Simulation summary

HSE gives Al5Ga3N8 in C222 (-1.5% uniaxial strain along [100]) a calculated lowest direct band-gap energy E_dir of 3.703 eV, an energy relative to the unstrained structure of 3.334 meV atom⁻¹ and a uniaxial stress (tension positive) of -8.016 GPa.
LC-ωPBE predicts that COS in R3m has a calculated lowest direct band-gap energy E_dir of 11.93 eV.
HSE predicts that LaPtSbO6 in P312 (-2.4% biaxial strain in the (10-10) plane) has a calculated lowest direct band-gap energy E_dir of 4.323 eV, an energy relative to the unstrained structure of 11.10 meV atom⁻¹ and a mean biaxial stress (tension positive) of -5.232 GPa.
HSE gives CaZrTeO6 in P312 a calculated lowest direct band-gap energy E_dir of 4.876 eV and a hole effective mass mh* harmonically averaged over directions of 5.533 mₑ.
HSE predicts that C12H28NiP2Se4 in P2_1/c has a calculated lowest direct band-gap energy E_dir of 3.055 eV.
HSE gives LaAlAs2O6 in R-3 a calculated lowest direct band-gap energy E_dir of 4.419 eV and a hole effective mass mh* harmonically averaged over directions of 1.844 mₑ.
sX-LDA gives NaLiSc2S4 in P3m1 a calculated lowest direct band-gap energy E_dir of 3.190 eV.
DD-RSH-CAM predicts that CsRbLa2O4 in P-6m2 (-2% uniaxial deformation along [1-100]) has a calculated lowest direct band-gap energy E_dir of 5.633 eV and an optical transition energy (median) of 11.56 eV.